Simulation summary

At the TASK level, SeS₂ (selenium disulfide) (Pa3̄, #205) shows a calculated energy gap of 0.00 eV.
At the LDA+SOC level, L21 TiCo₂Al (uniaxial [001] strain of +2%) shows a calculated energy gap of 0.00 eV.
At the HSE06 level, chalcopyrite copper indium sulfide (+3% [100] uniaxial strain, lateral dimensions fixed) shows a calculated energy gap of 1.11 eV. In the lab, unstrained CuInS2 (chalcopyrite, I-42d) shows a band gap of 1.5 eV.
At the HSE06 level, MoRuGe (P6̄m2, #187) shows a calculated energy gap of 0.00 eV.
At the PBEsol level, CsLiZrF₆ (P312, #149) shows a calculated energy gap of 6.96 eV.
At the HSE06 level, VPd₆In (P4/mmm, #123) shows a calculated energy gap of 0.00 eV.
According to r2SCAN-L, CoPt₂Cu₃ (Pmmm, #47) (+0.5% (001) biaxial strain) has a calculated energy gap of 0.00 eV.
At the r²SCAN level, AuPd₅Sn₆ (P3̄m1, #164) shows a calculated energy gap of 0.00 eV.
According to HSE06, In₂GaSb₃ (C2/m, #12) (C2/m-ordered) has a calculated energy gap of 0.00 eV.
At the PBEsol level, LiMgIr₄Sn₄ (Pmm2, #25) shows a calculated energy gap of 0.00 eV.
According to LDA, Sc₂VAsO₈ (I4̄, #82) (uniaxial [001] strain of +1%) has a calculated energy gap of 2.60 eV.
At the HSE06 level, TiAuZn₂ (P4/mmm, #123) shows a calculated energy gap of 0.00 eV.
At the LDA level, CoPdInSb (Pmn2₁, #31) shows a calculated energy gap of 0.00 eV.
At the HSE06 level, CdGeO3 (R-3c) shows a calculated energy gap of 2.87 eV.
At the MGGAC level, MgGa₂GeN₄ (Amm2, #38) shows a calculated energy gap of 1.15 eV.
At the r2SCAN+D3(BJ) level, Ru₂CuAl₆ (C2/c, #15) (uniaxial [010] strain of -1%) shows a calculated energy gap of 0.00 eV.
According to r²SCAN, MgCoGe (P4/nmm, #129) has a calculated energy gap of 0.00 eV.
At the LDA level, BN (boron nitride) (Fmm2, #42) (sheared by +3% between the [100] and [010] axes) shows a calculated energy gap of 3.21 eV. In the lab, unstrained BN (hexagonal, P63/mmc) shows a band gap of 5.97 eV (bulk).
According to r²SCAN, Hf4Ru3Zn (P4/mmm) (on the lattice of Hf4Fe3Zn) has a calculated energy gap of 0.00 eV.
At the HSE06@PBE level, KO₃Br (P2₁/m, #11) shows a calculated energy gap of 5.74 eV.
At the LDA level, HF (hydrogen fluoride) (Fm3̄m, #225) (1.5 GPa) shows a calculated energy gap of 3.29 eV.
According to B3LYP, VOF₂ (vanadium oxydifluoride) (Imm2, #44) (UUDD spin arrangement) has a calculated energy gap of 3.69 eV.
At the PBEsol level, Rb₃ErV₂O₈ (P3̄m1, #164) (+1.2% (112̄0) biaxial strain) (remark: not the ground state) shows a calculated energy gap of 0.62 eV.
At the rVV10 level, SnSTe (P3m1, #156) shows a calculated energy gap of 0.00 eV.